We ran HSEsol on AlGa3As3Sb (11-20) [R3m] (8.2 Å thin film) and found that its calculated band-gap energy is 1.4 eV.
We ran GGA-PBEsol on Ga on the Zn site (Ga(Zn)) in ZnY2O4 [C2/m] (sublattice concentration 1/4) and found that its net spin magnetic moment per cell is 1 Bohr magnetons and its maximum atom-resolved spin moment is 0.072 Bohr magnetons.
When SnIn2SrO6 [R3] is calculated with DD-PBE0, the calculated largest gap near EF is 3.658 eV and the calculated HOMO-LUMO energy gap ΔEHL is 3.658 eV.
When a neutral vacant Se site (Va(Se)) in HgMnSe2 [P6_3/mmc] (32-atom simulation cell, with respect to the elemental phases) is calculated with MACE-MPA-0 (machine-learned potential), the energy of formation is 1.2 eV.
When Sb3O4Cl [P2/c] is calculated with HSE, the calculated largest gap near EF is 3.920 eV and the calculated HOMO-LUMO energy gap ΔEHL is 3.920 eV.
When AgSbTe [C2/m] is calculated with GGA-PBEsol, the a-axis lattice constant is 7.528 Å, the b-axis lattice constant is 4.532 Å, the lattice parameter c is 9.391 Å, the D_calc is 7.406 g cm⁻³, the average distance from each atom to its closest neighbor is 2.799 Å and the average bond length from Ag to its 7 closest atoms is 2.879 Å.
When IrTi2Ge2 (100) [P4/mnc] (12.8 Å thin film) is calculated with r2SCAN+SOC, the DOS within ~0.2 eV of EF is 0.576 states/eV per atom.
When a neutral S-on-Ag antisite (S(Ag)) in Ga2AgNaS4 [I-4] (cell size N_atoms = 32) is calculated with HSE, the calculated HOMO-LUMO energy gap ΔEHL is 1.566 eV, the net spin magnetic moment per cell is 1 Bohr magnetons and the maximum atom-resolved spin moment is 0.416 Bohr magnetons.